MACE-MPA-0+D3(BJ) (machine-learned potential) gives an O$_{N}$ center (site 1 of 6) in AlInSc$_{4}$N$_{6}$ in P3m1 (1 of 24 replaced) a substitution energy of -2.96 eV. MACE-MPA-0 (machine-learned potential) predicts that Ge$_{2}$Te$_{2}$S in Cmc2$_{1}$ has a bulk modulus of 32 GPa. rev-vdW-DF2 gives a neutral Al$_{Sc}$ center (next to 8 Al) in Al$_{3}$AgSc$_{4}$ in Pmmm (relative to the pure elements, supercell of 32 atoms) (remark: doubtful: it includes the strain energy of another functional's geometry) a defect formation energy of 0.85 eV. DFT (LDA) predicts that Ge(110) surface in P4$_{2}$/mnm (H-passivated thin film, t = 9.2 Å) has a theoretical band gap of 1.52 eV. DFT-r2SCAN predicts that InIr$_{4}$Sc$_{5}$(110) surface in P4/mmm (4.4 Å thick) has a mean distance to the nearest neighbour of 2.674 Å, a distance between the film's outermost nuclei of 2.424 Å and a shortest distance between two atoms of 2.607 Å. PET-MAD-S 1.6 (machine-learned potential) gives Al$_{9}$TaTi$_{2}$ in C2/m a volume of 15.6 Å³ per atom. SOGGA predicts that a Co$_{Ni}$ center (next to 4 Mn, 4 Ni and 4 Pt) in Ni$_{6}$Pt$_{3}$FeMn$_{2}$ in P4/mmm (1 of 24 replaced) has a density of states within about 0.4 eV of the Fermi level of 0.967 states/eV per atom, a spin polarisation near the Fermi level of -6.40 %, a net spin moment of the cell of 58.93 μB and a largest spin moment on one atom of 3.361 μB. BLYP+SOC gives MnSi$_{2}$ in I4/mmm a density of states within about 0.2 eV of the Fermi level of 0.293 states/eV per atom, a largest spin moment on one atom of 0.996 μB and a largest orbital moment on one atom, in size of 0.001 μB. DFT-HSE06 predicts that a H$_{O}$ center (site 2 of 3) in Al$_{4}$CO$_{4}$ in Cmc2$_{1}$ (1 of 16 replaced) has a theoretical widest gap near the Fermi level of 4.277 eV, a theoretical gap between filled and empty levels of 0.581 eV, a net spin moment of the cell of 1 μB and a largest spin moment on one atom of 0.069 μB. optB88-vdW predicts that a N$_{O}$ center in NaO in P6$_{3}$/mmc (1 of 16 replaced) (remark: doubtful: it includes the strain energy of another functional's geometry) has a substitution energy of 3.51 eV. PET-MAD-S 1.6 (machine-learned potential) gives a Hg$_{Al}$ center in Al$_{3}$ZnMg$_{3}$ in P6$_{3}$/m (1 of 12 replaced) a substitution energy of -0.01 eV. HISS+SOC predicts that a 2D sheet of SnZrS$_{3}$Se in Pmn2$_{1}$ (2 monolayers) has a theoretical band gap of 1.09 eV.